| crystal | space group | system | functional | remark | result |
|---|---|---|---|---|---|
| CuMnO2 | P-1 | +1.2% biaxial strain in the (100) plane | DFT (PBEsol) | - | electron effective mass 0.89 electron masses |
| Mg2Cu2SiGeO8 | Imm2 | - | DFT (PBEsol) | - | magnetic moment 0.1 μB per atom |
| SnSiGe2 | R3m | -0.8% uniaxial strain along [0001] | DFT (PBE) | - | volume 26 Å³ per atom |
| GeBiSbSe4 | - | 2D form | HSE06@PBE | - | ionization energy 5.8 eV |
| NbMoN2 | P-6, hexagonal | - | PET-OMat-S (machine-learned potential) | without LO-TO splitting | highest zone-center phonon 655 cm⁻¹ |
| HfO2 | Pca2_1, orthorhombic | - | WC | - | hole mass (harmonic mean over directions) 1.820 m_e |
| TaV5C4Si2 | P-3m1 | - | PET-OMat-S (machine-learned potential) | - | volume 11 Å³ per atom |
| Ti2CN | P-3m1 | +1.5% uniaxial strain along [0001] | DFT (PBE) | - | volume 10 Å³ per atom |
| Mo2CoNi | Pmmm, orthorhombic | - | PW91 | - | density of states within about 0.2 eV of the Fermi level 0.758 states/eV per atom |
| tetragonal BaFe2As2 | - | +2.4% (001) biaxial strain | WC | - | density of states within about 0.2 eV of the Fermi level 0.560 states/eV per atom |
| ZrMoN2 | R-3m, rhombohedral | biaxially strained by +1.5% in the (0001) plane, cell otherwise fixed | WC | - | density of states within about 0.2 eV of the Fermi level 0.571 states/eV per atom |
| GaB5N5P | P3m1, trigonal | - | rev-vdW-DF2 | - | density of states within about 0.4 eV of the Fermi level 0.258 states/eV per atom |
| Sr2RuSnO6 | I4/m, tetragonal | - | BLYP | not the ground state; doubtful: it includes the strain energy of another functional's geometry | formation energy -2.1 eV per atom |
| ordered Mg0.6Zn0.4S | Immm, orthorhombic | uniaxial strain ∥ [010]: -2% | DFT (PBEsol) | - | longest distance from Mg to its first shell of neighbours 2.609 Å; mean transverse strain 0.510 % |
| SbSe | P6_3/mmc, hexagonal | - | revPBE | doubtful | density of states within about 0.2 eV of the Fermi level 0.493 states/eV per atom; mean Fermi velocity 7.476 10⁵ m/s |
| Ba2SrTi3O9 | Cm, monoclinic | - | HSE03 | - | computed smallest direct gap 3.599 eV |
| Na4TiP2O9 | Cmme, orthorhombic | strained +6.75% in shear between [010] and [100] | PBE0+D3(BJ)-ATM | doubtful: the step to a band edge, which was taken from another method's bands, may not hold here | computed smallest direct gap 5.364 eV |
| Zr4PtZn | C2/m, monoclinic | - | DFT-LDA | - | density of states within about 0.2 eV of the Fermi level 0.700 states/eV per atom |
| ordered ZnS0.5Te0.5 | R3m, rhombohedral | biaxially strained by +1.6% in the (0001) plane, cell otherwise fixed | Stillinger-Weber (force field) | without LO-TO splitting | highest zone-center phonon 403 cm⁻¹ |
| Fe8Co7Ni | P4/mmm | at 3 GPa | MEAM (force field) | - | volume 11 Å³ per atom |
| ordered In1.5Al0.5O3 | R3, rhombohedral | -3.6% (0001) biaxial strain | PBE+D3(BJ) | - | lowest optical phonon at the zone centre (negative if imaginary) 129.8 cm⁻¹ |
| LiNbSO | P222_1, orthorhombic | - | DFT (PBE) | - | density of states within about 0.4 eV of the Fermi level 0.441 states/eV per atom; energy relative to the Pmm2 order 65.75 meV/atom |
| SrFe2P4O14 | P-1, triclinic | spin-polarized, FM | DFT (PBEsol) | - | magnetic moment 0.5 μB per atom |
| PbCaRu2O6 | I-42m | - | optB88-vdW | - | formation energy -1.7 eV per atom |